First-principles data

According to ωB97M-V//ωB97X-D3(BJ), Sc(NH2)(g) + e⁻ → Sc(g) + NH2⁻(g) (remark: not checked against measurements) has a thermodynamic threshold (T = 0 K) of 2.91 eV. At the GGA-PBEsol level, Ge-alloyed anatase TiO2 with 3 Ge on the Ti sublattice per 8 formula units (one SQS supercell relaxed to zero stress, P2 symmetry, parent anatase axes, a ≤ b, clamped single-domain response at 0 K) (remark: the same calculation in r2SCAN+rVV10 missed its lab check) shows a minimum eigenvalue of the total (electronic + ionic) dielectric tensor of 19.4, a middle eigenvalue of ε_static of 26.3 and a static relative permittivity ε_r (maximum principal value) of 31.8.